Simulation summary

[HISS] an N dangling bond (backed by three Ga) near the interface of HfO2 on GaN(0001), 1.2 Å into the GaN from interface 2, the N face, (000-1), of GaN against HfO2, total charge +1, reaction: among the atoms of N-H + H on an anion, a step that breaks N-H and O-H and forms N-H and O-H (remark: one path at one site in one model; not checked against measurements): energy of the reaction's starting state measured from an isolated uncharged dangling bond, H2 in vacuum and a hole at the GaN valence-band top = -4.51 eV, E_final − [E(isolated DB⁰) + E(H2, gas) + E(h⁺ at GaN VBM)] = -4.51 eV